crystal, case, theory, Ti-site substitutional solution enthalpy of Mo [eV], E_sol(Mo_Ti) at the solubility limit [eV], volume change per Mo atom substituting for Ti [Å^3], binding energy E_bind of the Mo–vacancy pair (Mo on the Ti sublattice) [eV]
osbornite (titanium nitride), Mo as a dilute alloying solute, r2SCAN, 0.36, 0.42, 1.1, 0.13